DFT results

Task: estimate the transition-state theory on rev-vdW-DF2//r2SCAN+rVV10 result for the reaction [C2F3O2]* + Mo(CO)6 → [C2F3O2]Mo(CO)5* + CO at a full inhibitor layer of CF3COOH (bound by CF3COOH + OH* → C2O2F3* + H2O; 3.4 per nm²), less one molecule per cell, on amorphous SiO₂ surface with an OH density of 4.1 nm⁻² (A = 1.45 nm², P = 10 Pa) (remark: not checked against measurements; an unconfirmed saddle; one patch of a glass that a learned potential made; the slab has a lower form; with estimated vibrations).
Answer: log10 of the rate constant from the adsorbed state in s⁻¹ at 250 °C -0.9

Q: What does r²SCAN give for an O atom (bonded to 1 In and 2 Ga; 2.32 Å from the defect) at an O vacancy (charge +2; the missing O was bonded to 2 In, 1 Ga and 1 Zn; nearest metals In at 2.3 Å, Zn at 2.4 Å, In at 2.4 Å, Ga at 2.7 Å and Zn at 3.2 Å) in InGaZnO₄ quenched into the amorphous state at 3 K ps⁻¹ (remark: such values missed their lab check; a learned potential made the glass)?
A: The ¹⁷O quadrupole coupling constant (C_Q) is 5.54 MHz and the electric field gradient asymmetry parameter is 0.28.